Computed values

crystal; symmetry; case; method; remark; ²⁹Si Fermi contact term [MHz]; b(²⁹Si) (A∥ = a + 2b) [MHz]
4H-SiC; P6_3mc; vanadium substituting for silicon, 4H polytype, charge -1, spin 1, on the quasi-cubic site of Si, about C3v symmetry, nucleus: Si with 4 C at 1.88 to 1.90 Å, 4.39 Å from the atom with the most spin, mean of 3 alike; DD-PBE0 on HSE06 geometries; the isotropic part lacks core polarization; -0.89; -0.17
beta-Si3N4; -; technetium substituting for silicon (Tc_Si), charge 0, spin 1/2, about Cs symmetry, nucleus: Si with 4 N at 1.71 to 1.75 Å, 3.01 Å from the atom with the most spin, mean of 2 alike; r2SCAN on HSE06 geometries; the isotropic part lacks core polarization; 2.46; -0.72
Si-I; -; substitutional gold paired with vanadium at an interstitial site, charge +2, spin 1, about C2v symmetry, nucleus: Si with 4 Si at 2.34 to 2.35 Å, 4.8 Å from the atom with the most spin, mean of 2 alike; r2SCAN on HSE06 geometries; the isotropic part lacks core polarization; -13.3; -1.43